First-principles data

NaTl-type LiCd [Fd3̄m], r2SCAN structure
functional: LAK
mean Fermi velocity: 11.9 ×10⁵ m/s